1. WNbSe4 (space group P-6m2, no. 187), neutral antisite niobium on the tungsten sublattice, 24 atoms per supercell: optB88-vdW (remark: doubtful) electronic density of states near the Fermi level (within about 0.4 eV) 0.538 states/eV per atom
2. GeIn2Te4 (space group R3m, no. 160): rev-vdW-DF2 electronic density of states near the Fermi level (within about 0.4 eV) 0.312 states/eV per atom